r2SCAN+rVV10 gives the etch step (*N)SiF3 + HF(g) + H2O(g) → *NH + H2O(g) + SiF4(g) (HF breaking the last Si-N back bond, with H2O as the proton's relay; once the site has reacted with 2 HF) on β-Si3N4(0001) with OH and NH coverages of 6.0 and 6.0 nm⁻² (simulation box with 1.50 nm² in-plane area) (remark: this method missed its lab check on barriers; the surface is metastable, as it has a lower form) an activation energy from the adsorbed state of 1.23 eV, an E(TS) − E(separated reactants) of -0.11 eV and a reverse barrier from the adsorbed products of 1.68 eV.

PBEsol in Quantum ESPRESSO on r2SCAN+rVV10 geometries gives a ferroelectric Pca2_1 HfO2(001) film sandwiched between Al(111) electrodes under short-circuit conditions (8 cation layers, mismatch taken up by straining the fcc Al, abrupt interfaces, no domain walls, P = 0 taken at cubic fluorite) (remark: the same calculation in HSE06 missed its lab check; the electrode is strained by up to 7.3%) an n-type Schottky barrier with polarisation pointing away from the interface of 1.56 eV, an electron injection barrier at the electrode to which the polarization points of 1.59 eV, a hole barrier height for polarization directed away from the interface of 2.84 eV and a hole barrier height for polarization directed toward the interface of 2.81 eV.

r2SCAN+rVV10 gives the etch step (*Ge)(*Si)SiCl2 + Cl2(g) → (*Si)SiCl3 + *GeCl (Cl2 breaking the Si-Ge back bond; once the site has reacted with 1 Cl2) on Si0.5Ge0.5(100)(2×1) with one Cl per dimer atom (periodic surface cell, 1.22 nm² in area) (remark: not checked against measurements; includes the strain of a crowded layer; one random arrangement of the alloy; other bonds change too) a ΔE_rxn (separated reactants → product, most favourable site found) of -2.27 eV.

DFT (PBEsol) predicts that tetragonal Zr9Ni11 intermetallic in #87 (DFT-r2SCAN optimised crystal structure) has a mean Fermi velocity vF of 2.13 ×10⁵ m/s.

r2SCAN+rVV10 predicts that initially bare MgO(100), after replacing 5.7 O per nm² by 2 Cl each (1.41 nm² cell) (remark: a rebuilt layer, which a real surface needn't reach; from a provisional projection) has an ICOHP_avg,before of retained Mg–O back bonds for surface Mg that ends up bonded to 1 added Cl of -1.41 eV and an ICOHP_avg,after of retained Mg–O back bonds for surface Mg coordinated by 1 added Cl of -1.45 eV.

rev-vdW-DF2 on r2SCAN+rVV10 geometries gives one CO molecule on free-standing monolayer h-BN with a ten-atom hole (two fused rings) whose 8 rim atoms each carry one H (the relaxed defect's two sides differ, and one is called the upper) (remark: r2SCAN+rVV10 missed its lab check on the few such cases measured; partly strain, at r2SCAN+rVV10's lattice constant) a permeation TS energy (gas-phase reference) of 0.138 eV and a barrier to pass through the sheet from its physisorption well on the upper side of 0.27 eV.

a collision-limit estimate on CCSD(T)//PBE0-D3(BJ) predicts that the gas-phase reaction [MoCl5]2 → 2 MoCl5 (remark: not checked against measurements; a ground state's spin is unsure; at the collision or kT/h limit) has a log10 of an upper bound on the high-pressure rate constant in s⁻¹ at 300 °C of 13.1.

r2SCAN meta-GGA predicts that an O atom (bonded to 2 In and 2 Ga; 2.33 Å from the defect) at an O vacancy (charge +2; the missing O was bonded to 1 In and 2 Ga; nearest metals Ga at 2.4 Å, In at 2.5 Å, Ga at 2.9 Å, Ga at 2.9 Å and Ga at 3.3 Å) in amorphous In-Ga-Zn oxide (In:Ga:Zn = 1:4:1) (remark: not checked against measurements; a learned potential made the glass; without the cell's charged background, about 0.2 eV higher per unit of positive charge; with the core hole its sign may differ) has an O 1s binding energy shift in the initial-state approximation, relative to the O mean in the pristine film of 0.56 eV and an O 1s BE shift (initial state only, same atom, defective minus pristine) of 0.81 eV.